DFT results

Within r2SCAN+rVV10, a single Ni atom on freestanding graphene with a four-atom vacancy (one C atom and its three neighbours missing) (where the atom settles on the sheet) (remark: the spin state depends on the k-mesh) is found to have a μ_Ni (Hirshfeld) of 0.00 μ_B and a net spin magnetization of 0 μ_B.

the reaction CH3* → CH2* + H* on Al/Ni-terminated NiAl(110) precovered with 5.3 CH3 per nm² (0.94 nm² surface supercell) was studied in harmonic transition-state theory on r2SCAN+rVV10//rev-vdW-DF2 (remark: the same calculation in rev-vdW-DF2 missed its lab check on clean surfaces' barriers), where its lg(k$_{fwd}$/s⁻¹) at 200 °C equals 5.1, its lg(k$_{fwd}$/s⁻¹) at 300 °C equals 6.4, its lg(k$_{fwd}$/s⁻¹) at 400 °C equals 7.4 and its log10(k$_{rev}$/s⁻¹) at 300 °C, per site at unit coverages equals 8.1.